First-principles data

Q: What does r2SCAN meta-GGA give for Y6ScInN8 in #12 (+1.5% uniaxial strain along [100])?
A: The calculated minimum direct band gap is 1.088 eV.